## interstitial H in amorphous InGaZnO4 of low density (5.24 g/cm³), 168-atom sample no. 6, Fermi level at the conduction band minimum, against ½H2
hybrid DFT (HSE06) results
remark: a learned potential made the glass; not checked against measurements; includes a lasting rearrangement of the glass
most-stable-site formation energy (charge -1, OH plus two adjacent trapped electrons): -0.18 eV